Calculated properties

1. Bi3SbSe6 [P21/m, no. 11], (010)-oriented surface, 6.1 Å slab: DFT (PBEsol) (remark: doubtful: the cells may differ in a second way, such as a distortion that only some of them made, so their differences needn't come from the stated change) ionization potential (IP) 5.17 eV
2. HgGaTeI [P3m1, no. 156], 2D sheet, 2 layers thick: optB88-vdW (remark: doubtful) ionization potential (IP) 5.04 eV
3. Bi3TeSe3 [P21/m, no. 11], (010)-oriented surface, 8.1 Å slab: DFT (r2SCAN) ionization potential (IP) 4.92 eV
4. ordered CdS0.8Te0.2 [I-4m2, no. 119], (100)-oriented surface, 6.3 Å slab: DFT (r2SCAN) ionization potential (IP) 5.43 eV